Calculated properties

1. LaYCo₄Au₄As₄ (Pm): DFT (PBEsol) minimum first-shell distance around La 3.007 Å, largest La–ligand distance in the first coordination shell 3.507 Å
2. LaScBr4Cl2 (Pm): r2SCAN meta-GGA minimum first-shell distance around La 2.808 Å, largest La–ligand distance in the first coordination shell 3.597 Å